Formula; Space group; Case; Theory; Remark; Electron affinity χ [eV]
(110)-oriented thortveitite-type indium digermanate surface; -; 16.0-Å-thick slab; PBE; -; 5.90
WSeTe; P-3m1; sheet, 2 layers; HSE06@PBE; doubtful; 4.11